Calculated properties

crystal & case & theory & remark & unpaired electrons (charge 0) & unpaired electrons (charge -1) \\
\hline
CdI2-type HfS₂ & Rh(Hf) & r2SCAN+rVV10 & the spin is unsure & 1 & 0.0 \\